| compound | symmetry | case | method | theoretical smallest valence-to-conduction band gap at the same k-point [eV] |
|---|---|---|---|---|
| Ca2CdSTe2 | Immm, #71 | constrained to the Ca2MgTe2S lattice | HSE06 | 2.303 |
| NaGaPbO4 | I-4 | - | DD-r2SCANH | 3.982 |